First-principles data

compound & space group & case & functional & result \\
\hline
Ca2Os2Ge2C & C2/m & - & hybrid DFT (HSE06) & density of states within about 0.2 eV of the Fermi level 0.272 states/eV per atom \\
tetragonal V-Ta compound VTa & P4/nmm & - & optPBE-vdW & density of states within about 0.2 eV of the Fermi level 1.618 states/eV per atom; mean Fermi velocity 3.780 10⁵ m/s \\
fluorite-type PtSn2 & Fm-3m & +2.4% biaxial strain in the (110) plane & DFT (r2SCAN) & density of states within about 0.2 eV of the Fermi level 0.337 states/eV per atom; mean Fermi velocity 8.863 10⁵ m/s; energy relative to the unstrained cell 11.00 meV/atom; mean in-plane stress, positive in tension 3.211 GPa \\
tetragonal ordered Mg₀.₅Cd₀.₅Te & P4/mmm & - & DFT (r2SCAN) & density of states within about 0.2 eV of the Fermi level 0.292 states/eV per atom; mean Fermi velocity 3.539 10⁵ m/s \\
Pb4GeSn3 & Amm2 & -2.4% biaxial strain in the (010) plane, other dimensions held & DFT (r2SCAN) & density of states within about 0.2 eV of the Fermi level 0.134 states/eV per atom; energy relative to the unstrained cell 12.19 meV/atom; mean in-plane stress, positive in tension -2.339 GPa \\
C15 TiCo2 & Fd-3m & +3% biaxial strain in the (110) plane & rSCAN & density of states within about 0.2 eV of the Fermi level 1.423 states/eV per atom \\
cubic Ag-Ga compound Ag₃Ga & Pm-3m & (111) in-plane biaxial strain of +1.6%, no out-of-plane cell relaxation & hybrid DFT (HSE06) & density of states within about 0.2 eV of the Fermi level 0.289 states/eV per atom; mean Fermi velocity 12.59 10⁵ m/s; energy relative to the unstrained cell 5.101 meV/atom; mean in-plane stress, positive in tension 2.825 GPa \\
rock salt zinc telluride & Fm-3m & - & hybrid DFT (HSE06) & density of states within about 0.2 eV of the Fermi level 0.388 states/eV per atom; mean Fermi velocity 6.329 10⁵ m/s \\